{"compound": "tetradymite (Bi2Te2S)", "space_group": "R-3m", "method": "strained cells' levels (r2SCAN, without spin-orbit coupling)", "electrons' deformation potential [eV]": 4.8}
{"compound": "Cd2SeS", "space_group": "P3m1", "method": "derived from AMSET without the carriers' screening of phonons (r2SCAN's bands fitted to HSE06's, with spin-orbit coupling), and from the phonons' Boltzmann equation (r2SCAN+rVV10)", "peak figure of merit with electrons at 300 K for the calculated lattice": 0.011}
{"compound": "AgV3O8", "space_group": "P21/m", "method": "G0W0@r2SCAN, with spin-orbit coupling where it matters, at 300 K", "density-of-states mass of the holes by G0W0 [mₑ]": 12.10}
{"compound": "ordered Ga0.5Al0.5Sb", "space_group": "P-4m2", "method": "HSEsol", "remark": "without LO-TO splitting", "highest zone-center phonon frequency [cm⁻¹]": 339}
{"compound": "TiRh3", "space_group": "Pm-3m", "system": "(221) surface", "method": "DFT-r2SCAN", "surface energy [J/m²]": 2.52}
{"compound": "ZrAl4C4", "space_group": "P-3m1", "method": "DFT-HSE06", "mean linear thermal expansion at 300 K in the full quasi-harmonic approximation by HSE06 [10⁻⁶/K]": 6.2, "share of the positive part of the expansion at 300 K that modes with a negative Grüneisen parameter cancel, by HSE06 [%]": 0.00}
{"compound": "ordered Cd0.2Zn0.8Se0.8S0.2", "space_group": "Imm2", "method": "DFT-r2SCAN", "lattice thermal conductivity along a at 300 K by the Boltzmann equation in r2SCAN [W/(m K)]": 11.05, "lattice thermal conductivity along b at 300 K by the Boltzmann equation in r2SCAN [W/(m K)]": 8.19, "lattice thermal conductivity along c at 300 K by the Boltzmann equation in r2SCAN [W/(m K)]": 9.35, "free path beyond which half of the heat is carried at 300 K by the Boltzmann equation in r2SCAN [nm]": 196.0, "mean lattice thermal conductivity with one isotope of each element at 300 K by the Boltzmann equation in r2SCAN [W/(m K)]": 9.84, "share of the heat-carrying phonons' scattering that is by four-phonon collisions at 300 K by the Boltzmann equation in r2SCAN [%]": 16.5}
{"compound": "ordered ZnTe0.8S0.2", "space_group": "Imm2", "method": "r2SCAN+rVV10", "density [g/cm³]": 5.52, "energy above competing phases [meV/atom]": 30, "cohesive energy [eV/atom]": 2.74}